First-principles data

EAM (force field) gives Pb4AuPd (I422, No. 97) (biaxially strained by +1.2% in the (001) plane) (remark: doubtful: it relaxed to a cell whose proportions differ from the given one's by over 8%) an average volume per atom of 26.0 Å^3/atom. Experiment gives Fe0.5Ni0.5 (alloy, Fm-3m) an ordered moment of 2.6 μB (for Fe, neutron diffraction and magnetometry). DFT (PBE) predicts that FeNi (P-6m2, No. 187) has a DOS within ~0.2 eV of EF of 0.911 states/eV per atom, an average Fermi velocity of 3.225 10⁵ m/s, a degree of spin polarisation around EF of -42.70 % and a maximum site-projected spin moment of 2.386 μ_B.